HSE06 predicts that SbPbF₇ (P-1, No. 2) has an electron effective mass m* of 1.01 m0.
r2SCAN gives yttrium tantalate (YTaO₄) (Cmc2₁, No. 36) (remark: doubtful) an electron effective mass m* of 1.59 m0.